1. Al(CH2CHCH2)(CH3)2 adsorbed on Al-terminated NiAl(100): RPBE//rev-vdW-DF2 (remark: the same calculation in rev-vdW-DF2 missed its lab check on binding energies) harmonic free energy of adsorption at 10 Pa (200 °C) 0.08 eV, harmonic free energy of adsorption at 10 Pa (300 °C) 0.39 eV, harmonic free energy of adsorption at 10 Pa (400 °C) 0.70 eV
2. Ga2O3 in the amorphous phase, Ga atom (bonded to 4 O at 1.81 to 1.90 Å), no defects, quench #5: r2SCAN (remark: such values missed their lab check; a learned potential made the glass) quadrupole coupling C_Q of ⁷¹Ga -24.8 MHz, field-gradient asymmetry η 0.59
3. quartz (SiO2) (P3_221, trigonal), substitutional Zr on the Si site next to Cu at an interstitial site, charge 0, spin 1/2, about C1 symmetry, nucleus: Si with 4 O at 1.59 to 1.62 Å, 4.74 Å from the atom with the most spin: PBEsol on HSE06 geometries (remark: this charge is never the stable one; the isotropic part lacks core polarization) isotropic ²⁹Si hyperfine coupling a -8.13 MHz, axial ²⁹Si hyperfine coupling b (A∥ = a + 2b) -0.34 MHz
4. Cu (Fm-3m, cubic), foreign Ge atom on the (111) crystal face, referenced to germanium replacing a surface-layer copper atom in the middle of the terrace, one solute per 7.6 Å of step, on unreconstructed vicinal (332) with terraces of width 11.7 Å and close-packed B steps exposing triangular microfacets: RPBE on rescaled PBEsol geometries (remark: not checked against measurements; sensitive to the k-mesh) site energy (in place of a step-edge Cu atom) -0.15 eV, site energy (in place of a top-layer Cu atom at the step's foot) 0.40 eV, site energy (attached to the step as an adatom, with the extra Cu atom at the bulk's energy) 0.18 eV, site energy (as an adatom on the terrace, with the extra Cu atom at the bulk's energy) 0.79 eV
5. the reaction Zr(N(CH3)2)* → Zr* + N(CH3)2* on Al-terminated D023-ZrAl3(110): r²SCAN+rVV10//rev-vdW-DF2 (remark: this method puts whole depositions too far uphill) reaction energy (each species adsorbed separately) -0.09 eV
6. fluorinated (-111) surface of monoclinic ZrO2 with 18.0 F atoms per nm², reaction Zr(NMe2)4* → Zr vacancy + Zr(NMe2)4(g) at a top Zr atom (originally bonded to 6 F; already out on the surface, 6.4 Å from its lattice site), reconstructed surface, 1.33 nm² cell: RPBE//r²SCAN+rVV10 (remark: not checked against measurements; includes a rearrangement of the surface; the surface has many rebuilt forms, and lower ones may exist; the surface is metastable, as it has a lower form) desorption energy of the etch product -0.81 eV
7. MgO(111) after surface hydroxylation, with 13.1 OH/nm² in bridging positions, surface Mg atom (bonded to 5 O, and to F of the adsorbate; 1.1 Å below the adsorbate-free surface's top heavy atom; Mg-O 2.01 to 2.12 Å, Mg-adsorbate F 1.98 Å; one of 2 alike) beside reacted WF6 (split into F5OW (with O from the slab, with no bond to the surface) and F (on Mg)), coverage 1.09 × 10¹⁴ cm⁻²: r²SCAN ΔSCF on r²SCAN+rVV10 geometries (remark: its lab check passed, but had no case like this; other products may be lower) core-level Mg 2p3/2 binding-energy shift (relative to the substrate's own line) 0.05 eV, initial-state part of the Mg 2p3/2 shift (relative to the substrate's own line) -0.15 eV, final-state (screening) part of the Mg 2p3/2 shift (relative to the substrate's own line) 0.20 eV
8. perovskite (BaTiO3)_8 containing 2 Ba-site Sr and 2 Ti-site Hf, one quasi-random realization, no residual stress: LDA (remark: not checked against measurements) energy relative to 0.75 perovskite BaTiO3 + 0.25 perovskite SrHfO3 30.8 meV per formula unit
9. 2H-AlN, substitutional Mg on the Al site next to substitutional Ti on the Al site, most stable geometry for each charge state: HSE06 (remark: its two charges lie on unlike sites or axes; not checked against measurements) transition level above valence band (0/-1) 4.09 eV, pressure coefficient of the transition level's height above the valence band (0/-1) 15 meV/GPa, pressure coefficient of the transition level's depth below the conduction band (0/-1) 28 meV/GPa
10. β-Si3N4(0001) surface with 6.0 OH groups and 6.0 NH groups per nm², etch step (*N)2(*NH)SiF + HF(g) + HF(g) → (*N)(*NH)SiF2 + *NH + HF(g) (HF breaking the Si-N back bond (to *N), with a second HF as the proton's relay), 1.50 nm² surface cell: transition-state theory on HSE06-D3(BJ)//r²SCAN+rVV10 with a CCSD(T) cluster correction (remark: r2SCAN+rVV10 missed its lab check on barriers; the surface is metastable, as it has a lower form) log10 of the rate constant of crossing the barrier in s⁻¹ (from the adsorbed state, 25 °C) -11.7, log10 of the rate constant of crossing the barrier in s⁻¹ (from the adsorbed state, 250 °C) -1.7, log10 of the rate constant of crossing the barrier in s⁻¹ (from the adsorbed state, 600 °C) 3.6
11. zinc-blende GaP (F-43m, cubic), substitutional Pt on the Ga site, charge +1, spin 1, about Cs symmetry, nucleus: P with 4 Ga at 2.35 to 2.36 Å, 5.96 Å from the atom with the most spin, mean of 2 alike: PBEsol on HSE06 geometries (remark: the ground state is unsure) net spin on the atom (in its Voronoi cell) 0.037 electrons
12. amorphous Al2O3 on amorphous SiO2, Al atom (bonded to 5 O at 1.77 to 2.09 Å; 4.6 Å from the defect's centre; 1.8 Å into the amorphous Al2O3 from the interface) at interstitial H (charge +1; 0.1 Å into the amorphous Al2O3 from the interface) in a stack: PBEsol ΔSCF on HSE06 geometries (remark: atoms' shifts narrowly missed their lab check; one small model of the interface; includes a wider rearrangement of the stack; the frozen core made Al's shifts 12% off in test molecules) core-level Al 2p binding-energy shift (relative to the mean line inside the amorphous Al2O3 without the defect) 1.12 eV, initial-state part of the Al 2p shift (relative to the mean line inside the amorphous Al2O3 without the defect) 1.11 eV, final-state (screening) part of the Al 2p shift (relative to the mean line inside the amorphous Al2O3 without the defect) 0.01 eV
13. the reaction MoOCl4* → MoCl4* + O* on Si-terminated tetragonal MoSi2(112) precovered with 3.2 N(CH3)2 per nm², 1.24 nm² cell: harmonic transition-state theory on rev-vdW-DF2 (remark: this method missed its lab check on clean surfaces' barriers; only an estimate, as no saddle converged; may be too fast, as any rise to the separated fragments isn't counted) log10 of the forward rate constant in s⁻¹ (200 °C) 12.2, log10 of the forward rate constant in s⁻¹ (300 °C) 12.2, log10 of the forward rate constant in s⁻¹ (400 °C) 12.2, log10 of the reaction probability per collision from the gas (300 °C, if the layer doesn't block it) 0.0
14. amorphous In-Ga-Zn-O (In:Ga:Zn = 2:1:3), Zn atom (bonded to 4 O at 1.92 to 2.08 Å), no defects, quench #4: HSE06 on r²SCAN geometries (remark: such values missed their lab check; a learned potential made the glass) quadrupole coupling C_Q of ⁶⁷Zn 20.7 MHz
15. vanadium on Mo's site beside O on Te's site in free-standing monolayer 2H-MoTe2: HSE06 (remark: a hybrid suits the metal reservoir poorly; not checked against measurements) formation energy when neutral (from bcc V, O2 gas, bcc Mo and solid Te) -1.69 eV
16. In on Si's site with added H near the interface of SiO2 on Si0.75Ge0.25(001) strained to Si, Si0.75Ge0.25 side of interface 1, d = 3.5 Å: r2SCAN (remark: one site in one model; not checked against measurements) passivation reaction energy (negative if exothermic) exchanging atoms with H2 molecules (Fermi level at mid-gap of Si0.75Ge0.25) 0.51 eV
17. ferroelectric orthorhombic HfO2, substitutional F on the O site next to substitutional Y on the Hf site, charge -1, spin 1/2, on the O site with 3 Hf at a mean 2.10 Å, about C1 symmetry, nucleus: Y with 7 O at 2.14 to 2.91 Å and 1 F at 2.36 Å, part of the defect, 3.88 Å from the atom with the most spin: HSE06 (remark: hardly checked against measurements for such a metal; this charge is never the stable one; the electron may be partly the host's own; the isotropic part lacks core polarization) isotropic ⁸⁹Y hyperfine coupling a -0.27 MHz, axial ⁸⁹Y hyperfine coupling b (A∥ = a + 2b) -0.10 MHz
18. ordered GeSe0.25S0.75 (P-1, triclinic), substitutional Ti on the Ge site, chemically ordered alloy, 2i site, 3 S neighbors, mean bond length 2.44 Å: HSE06 (remark: this method missed its lab check on levels) emission width at 300 K (electron capture at charge +1) 0.27 eV
19. monoclinic ZrO2, substitutional Sc on the Zr site next to substitutional Ti on the Zr site, charge 0, spin 1/2, about C1 symmetry, nucleus: Zr with 7 O at 2.04 to 2.26 Å, 2.18 Å from the atom with the most spin: DD-PBE0 on HSE06 geometries (remark: a lower, rearranged state exists) quadrupole coupling eQVzz/h of ⁹¹Zr 13.8 MHz, net spin on the atom (in its Voronoi cell) -0.012 electrons
20. reaction of Si(OH)F2-NHSiH3 (Si3N4 cluster model) with two HF in water to break the Si–N bond, associative mechanism, 3 additional explicit waters, preformed etchant complex at 1 mol/L: ωB97M-V/C-PCM//B3LYP-D4 (remark: this method missed its lab check) Gibbs energy of the reactant complex relative to the separated reactants (25 °C) 33.6 kJ/mol, Gibbs energy of the first transition state relative to the separated reactants (Si-F forms and H transfer, 25 °C) 49.9 kJ/mol, Gibbs energy of the first intermediate relative to the separated reactants (adduct, 25 °C) 23.0 kJ/mol, Gibbs energy of the second transition state relative to the separated reactants (H transfer, 25 °C) 23.8 kJ/mol, Gibbs energy of the second intermediate relative to the separated reactants (adduct, 25 °C) -9.7 kJ/mol, Gibbs energy of the product complex relative to the separated reactants (25 °C) -66.1 kJ/mol
21. 2H-WSe2, substitutional O on the Se site next to a Se monovacancy, 2H polytype, at the measured lattice, charge 0, C3v symmetry, local vibrational mode: the 2nd highest of 2, 2-fold degenerate: HSE06 harmonic wavenumber 505 cm-1
22. C1 Si1 (P6_3mc, hexagonal), Li interstitial at a threading edge dislocation, 4H, Burgers vector b = 1/3⟨11-20⟩, dislocation line ∥ [0001], (1-100) glide plane, most stable core found, one defect every 10.1 Å along the dislocation: HSE06 on r²SCAN geometries (remark: the same calculation in r2SCAN missed its lab check in Si; the clean core has a lower form, which was corrected for; may not be converged with the cell's size; a better reconstructed core would probably bind less) binding energy to the dislocation (positive if they attract, Fermi level 0.97 eV above the valence band) 2.30 eV, binding energy to the dislocation (positive if they attract, Fermi level 1.89 eV above the valence band) 3.31 eV
23. [Zr(C2H4NO2)(OH)2(H2O)3]⁺(aq), pentagonal bipyramidal, singlet, ligand bound by 1 amine N and 1 carboxyl O; ligand, in any protonation state: glycinate: B3LYP-D4/C-PCM with 12 explicit outer waters mean bond length from Zr to the ligand's carboxyl O 2.156 Å, mean bond length from Zr to the ligand's amine N 2.385 Å, mean bond length from Zr to hydroxide 2.053 Å, mean bond length from Zr to water 2.248 Å, number of hydrogen bonds donated to the outer waters 7, number of hydrogen bonds accepted from the outer waters 5
24. the reaction SiH3CH3* → CH3* + SiH3* on Si-terminated NbSi2(10-12) precovered with 16.3 F per nm², 1.53 nm² cell: RPBE//rev-vdW-DF2 (remark: the layer has a lower arrangement that the search missed; the surface itself rearranges; the layer rearranges into a higher form than its reference, and a lower one may exist; may include a further rebuilding of the surface; a lower path, on which other bonds change too, may exist) energy of the transition state relative to the gas-phase reactant 5.23 eV